First-principles data

DD-PBE0 on HSE06 geometries run on aluminum nitride (AlN), Cd atom occupying an Al lattice site, charge 0, spin 1/2, about C3v symmetry, nucleus: Al with 4 N at 1.89 to 1.92 Å, 7.14 Å from the atom with the most spin (remark: the isotropic part lacks core polarization) finished: isotropic component of the aluminum-27 hyperfine interaction = 1.82 MHz, axial part b of the aluminum-27 hyperfine interaction (A∥ = A_iso + 2b) = 0.47 MHz
r2SCAN on HSE06 geometries run on corundum (alumina), Pt atom occupying an Al lattice site, charge -2, spin 1/2, about C1 symmetry, nucleus: Al with 6 O at 1.86 to 1.97 Å, 4.59 Å from the atom with the most spin (remark: this charge is never the stable one; the isotropic part lacks core polarization) finished: isotropic component of the aluminum-27 hyperfine interaction = 7.29 MHz, axial part b of the aluminum-27 hyperfine interaction (A∥ = A_iso + 2b) = 0.58 MHz